First-principles data

| compound | space group | functional | density [g/cm³] | energy above competing phases [meV/atom] | cohesive energy [eV/atom] |
|---|---|---|---|---|---|
| Ti2ON2 | P1 | DFT-r2SCAN | 4.43 | 59 | 6.49 |